DFT results

SiO2-covered Si3N4 (model 2), Si atom (bonded to 3 N at 1.71 to 1.75 Å and 1 Si at 2.33 Å; 0.0 Å from the defect's centre; 5.4 Å into the amorphous Si3N4 from the interface) at a Si dangling bond (backed by three N) (charge -1; 5.4 Å into the amorphous Si3N4 from the interface) in a stack / PBEsol ΔSCF on HSE06 geometries (remark: atoms' shifts narrowly missed their lab check; one small model of the interface; the defect has rebonded away from its first site; the frozen core made Si's shifts 12% too large in test molecules) / final-state relaxation component of the silicon 2p photoemission shift from the average line inside the amorphous Si3N4 before the defect is introduced: -0.13 eV